1. HfZrO$_4$ (Pc), N$_{\mathrm{i}}$, N↑ − N↓ equivalent to 1 μB at q = +4 and 0 μB at q = +3, higher-lying local minimum at q = +3: HISS (remark: one charge is never the lowest (negative U); an unsure charge correction; the host also self-traps holes; such values missed their lab check) E$_{abs}$ for hole photoemission to the valence band from q = +4 (vertical) 3.22 eV
2. hexagonal La$_2$O$_3$, Co$_{\mathrm{La}}$, M$_{tot}$ = 5 μ_B at q = +3, M$_{tot}$ = 6 μ_B at q = +2: hybrid DFT (HSE06) (remark: the same atoms are lower as another defect; may be a broken-symmetry spin state; the spin is unsure; the host also self-traps holes; such energies were too low in their lab check) E$_{abs}$ for hole photoemission to the valence band from q = +3 (vertical) 1.67 eV
3. monoclinic ZrO$_2$, Pd$_{\mathrm{Zr}}$, N↑ − N↓ equivalent to 2 μB at q = +2 and 1 μB at q = +1, higher-lying local minimum at q = +1: HISS (remark: the same atoms are lower as another defect; the host also self-traps holes; such values missed their lab check) E$_{abs}$ for hole photoemission to the valence band from q = +2 (vertical) 2.02 eV
4. 4H-SiC (P63mc), Cl on C's site next to interstitial C, on the hexagonal site of C, net spin 1 μB at charge 0 and 0 μB at charge -1: DFT (r2SCAN) (remark: it has rearranged away from the named sites; such energies were too low in their lab check) E$_{abs}$ for electron photoemission to the conduction band from q = -1 (vertical) 0.56 eV, vertical emission energy for radiative hole capture at charge state -1 2.05 eV
5. zinc blende GaP (F-43m), Os$_{\mathrm{Ga}}$, M$_{tot}$ = 2 μ_B at q = -1, M$_{tot}$ = 3 μ_B at q = -2: DFT (r2SCAN) (remark: the spin is unsure; such energies were too low in their lab check) E$_{abs}$ for electron photoemission to the conduction band from q = -2 (vertical) 0.30 eV, vertical emission energy for radiative hole capture at charge state -2 1.54 eV, E$_{abs}$ for hole photoemission to the valence band from q = -1 (vertical) 1.83 eV
6. monoclinic HfO2 (P21/c), Ba on Hf's site next to Ta on Hf's site, net spin 1 μB at charge +2 and 0 μB at charge +1: HISS (remark: the host also self-traps holes; such values missed their lab check) E$_{abs}$ for hole photoemission to the valence band from q = +2 (vertical) 2.62 eV
7. β-Si3N4 (P63/m), C on Si's site next to Ge on Si's site, net spin 0 μB at charge 0 and 1 μB at charge -1, in a metastable form at charge 0: DFT (r2SCAN) (remark: such energies were too low in their lab check) E$_{abs}$ for electron photoemission to the conduction band from q = -1 (vertical) 2.99 eV, vertical emission energy for radiative hole capture at charge state -1 2.00 eV
8. cubic Y2O3 (Ia-3), Bi on Y's site, on the Y site with 6 O neighbours at a mean 2.28 Å, net spin 1 μB at charge -3 and 0 μB at charge -4: DFT (r2SCAN) (remark: one charge is never the lowest (negative U); it has rearranged away from the named sites; the same atoms are lower as another defect; such energies were too low in their lab check) E$_{abs}$ for electron photoemission to the conduction band from q = -4 (vertical) 1.19 eV
9. Si-I, F$_{\mathrm{i}}$–Sn$_{\mathrm{Si}}$, N↑ − N↓ equivalent to 0 μB at q = +1 and 1 μB at q = 0, higher-lying local minimum at q = +1: HISS (remark: it has rearranged away from the named sites; one charge is never the lowest (negative U); the pair isn't bound at some charges; such values missed their lab check) E$_{abs}$ for electron photoemission to the conduction band from q = 0 (vertical) 0.33 eV, vertical emission energy for radiative hole capture at charge state 0 1.09 eV
10. wurtzite GaN, F$_{\mathrm{i}}$–Va$_{\mathrm{Ga}}$, M$_{tot}$ = 0 μ_B at q = -2, M$_{tot}$ = 1 μ_B at q = -3: hybrid DFT (HSE06) (remark: a lower electronic state was found; one charge is never the lowest (negative U); such energies were too low in their lab check) E$_{abs}$ for electron photoemission to the conduction band from q = -3 (vertical) 2.68 eV, vertical emission energy for radiative hole capture at charge state -3 0.53 eV
11. beta-Ga$_2$O$_3$ (C2/m), Va$_{\mathrm{Ga}}$–Zr$_{\mathrm{Ga}}$, Ga sites: CN = 4 to O, d$_{avg}$ = 1.84 Å, and CN = 4 to O, d$_{avg}$ = 1.84 Å, M = 2 μB (q = 0), 1 μB (q = -1): DFT (r2SCAN) (remark: it has rearranged away from the named sites; one charge is never the lowest (negative U); the host also self-traps holes; such energies were too low in their lab check) E$_{abs}$ for hole photoemission to the valence band from q = 0 (vertical) 1.85 eV
12. bixbyite In2O3 (Ia-3), Te on O's site, net spin 1 μB at charge +3 and 0 μB at charge +2, in a metastable form at charge +2: hybrid DFT (HSE06) (remark: it has rearranged away from the named sites; one charge is never the lowest (negative U); such energies were too low in their lab check) E$_{abs}$ for electron photoemission to the conduction band from q = +2 (vertical) 1.99 eV